DFT results

| Crystal | Symmetry | Theory | Average Ga-site bond length (first coordination sphere) [angstrom] |
|---|---|---|---|
| GaBNP | Cm | PBEsol | 1.962 |